First-principles data

With PET-OMat-S (machine-learned potential), we obtain for Pt3PbCaO8 in R3m, no. 160 an average volume per atom of 14 Å3/atom.

With r²SCAN, we obtain for Ca2OF2 in Cmmm, no. 65 (P = 3 GPa) an average volume per atom of 14 Å3/atom.

Calculations on ordered Ga0.625Al0.375S in P3m1, no. 156 with PET-MAD-S 1.6+D3(BJ) (machine-learned potential) yield an average volume per atom of 21 Å3/atom.

Calculations on C5Si7 in P3m1, no. 156 with PET-MAD-S 1.6 (machine-learned potential) yield an average volume per atom of 12 Å3/atom.

With PET-MAD-S 1.6 (machine-learned potential), we obtain for ordered Sr0.5Ba0.5O in R-3m, no. 166 (P = 4 GPa) an average volume per atom of 18 Å3/atom.

Calculations on BiRb6As in P4/mmm, no. 123 (P = 4.5 GPa) with PBE yield an average volume per atom of 34 Å3/atom.

With r²SCAN, we obtain for zinc metatitanate in Pna21, no. 33 (+3% biaxial strain parallel to (001)) an average volume per atom of 10 Å3/atom.

Calculations on Ru2Si in P63/mmc, no. 194 (P = 6 GPa) with r²SCAN yield an average volume per atom of 13 Å3/atom.